## amorphous InGaZnO4, O atom (bonded to 2 In, 1 Ga and 1 Zn; 2.77 Å from the defect) at an O vacancy holding one H (charge -1; as H on metal; the missing O was bonded to 2 In and 1 Ga; nearest metals Ga at 2.1 Å, Ga at 2.3 Å, In at 2.6 Å, In at 2.8 Å and In at 3.5 Å)
r2SCAN meta-GGA results
remark: not checked against measurements; a learned potential made the glass; it may ionize in a larger cell; metals trap two of the electrons, and in HSE06 such forms are almost never as stable as charge +1; without the cell's charged background, about 0.2 eV higher per unit of positive charge; with the core hole its sign may differ
initial-state O 1s binding energy relative to the average for oxygen in the defect-free film: -0.17 eV
initial-state O 1s core-level binding energy shift relative to the same atom in the defect-free structure: 0.15 eV